magnesium monoxide [Fm-3m], B_Mg–H_i, charge +1, spin 1/2, about Cs symmetry, nucleus: Mg with 6 O at 2.07 to 2.12 Å, 4.69 Å from the atom with the most spin
functional: PBEsol on HSE06 geometries
remark: this charge is never the stable one; the isotropic part lacks core polarization
isotropic ²⁵Mg hyperfine coupling a: -8.04 MHz
axial ²⁵Mg hyperfine coupling b (A∥ = a + 2b): -0.59 MHz

beta-trisilicon tetranitride, Mg_Si–P_Si, charge +1, spin 1, about C1 symmetry, nucleus: Mg with 4 N at 1.91 to 1.98 Å, part of the defect, 1.98 Å from the atom with the most spin
functional: r2SCAN on HSE06 geometries
remark: the isotropic part lacks core polarization
isotropic ²⁵Mg hyperfine coupling a: 2.78 MHz
axial ²⁵Mg hyperfine coupling b (A∥ = a + 2b): 0.07 MHz

monoclinic gallia, Fe_Ga–Mg_Ga, charge -1, spin 5/2, on the Ga site with 6 O at a mean 2.00 Å and the Ga site with 6 O at a mean 2.00 Å, about C1 symmetry, nucleus: Mg with 6 O at 2.00 to 2.14 Å, part of the defect, 3.01 Å from the atom with the most spin
functional: HSE06
remark: the isotropic part lacks core polarization
isotropic ²⁵Mg hyperfine coupling a: -0.25 MHz
axial ²⁵Mg hyperfine coupling b (A∥ = a + 2b): -0.17 MHz

wurtzite aluminium nitride [P6_3mc], Mg_Al–Ti_Al, charge -1, spin 1/2, about Cs symmetry, nucleus: Mg with 4 N at 2.01 to 2.07 Å, part of the defect, 3.0 Å from the atom with the most spin
functional: r2SCAN on HSE06 geometries
remark: the isotropic part lacks core polarization
isotropic ²⁵Mg hyperfine coupling a: 0.26 MHz
axial ²⁵Mg hyperfine coupling b (A∥ = a + 2b): -0.15 MHz